When PbGe4SiN8 (I-4) (-1.6% [001] uniaxial strain) is calculated with HSE06, the ⟨ε⊥⟩ is 0.581 %.
When MgTiF6 (P-31c) (-1.5% [0001] uniaxial strain) is calculated with HSE06, the ⟨ε⊥⟩ is 0.266 %.
When TiSnTaS6 (P3m1) (-0.5% uniaxial strain along [11-20]) is calculated with r²SCAN+D3(BJ), the ⟨ε⊥⟩ is 0.111 %.
We ran r²SCAN on VWMoMn (P4_2/mmc) (+1% [001] uniaxial strain) and found that its ⟨ε⊥⟩ is -0.232 %.
When BaAl2O4 (P6322) (+2.4% uniaxial strain along [0001]) is calculated with HSE06, the ⟨ε⊥⟩ is -0.542 %.
When Co7Ni2Cu (P3m1) (-2.4% [0001] uniaxial strain) is calculated with r²SCAN, the ⟨ε⊥⟩ is 0.559 %.
We ran r²SCAN on YFe2GeP (I4mm) (-1.2% [110] uniaxial strain) and found that its ⟨ε⊥⟩ is 0.311 %.
When Ba2IrNiZn6 (R-3m) (-2% [1-100] uniaxial strain) is calculated with r²SCAN, the ⟨ε⊥⟩ is 0.776 %.
When InGa5AsSb5 (P3m1) (+2.4% [0001] uniaxial strain) is calculated with r²SCAN, the ⟨ε⊥⟩ is -0.397 %.
We ran r²SCAN on AlB2-type ZrB2 (P6/mmm) (-1% [0001] uniaxial strain) and found that its ⟨ε⊥⟩ is 0.194 %.
We ran r²SCAN on Ti2W7 (P-3m1) (+2.4% uniaxial strain along [1-100]) and found that its ⟨ε⊥⟩ is -0.843 %.
We ran PBEsol on Gd3S2F4 (I4/mmm) (-1.5% [001] uniaxial strain) and found that its ⟨ε⊥⟩ is 0.418 %.
When Ti3Co3GeSi2 (P-6) (+1.5% uniaxial strain along [0001]) is calculated with r²SCAN, the ⟨ε⊥⟩ is -0.464 %.
When Hf2VS2Se4 (P-3m1) (-1.6% uniaxial strain along [0001]) is calculated with r²SCAN+D3(BJ), the ⟨ε⊥⟩ is 0.140 %.
When WMo2TiSe8 (P3m1) (+3.6% [11-20] uniaxial strain) is calculated with r²SCAN+D3(BJ), the ⟨ε⊥⟩ is -0.786 %.
When CrNi6Sn (P4/mmm) (+1% uniaxial strain along [001]) is calculated with PBEsol, the ⟨ε⊥⟩ is -0.348 %.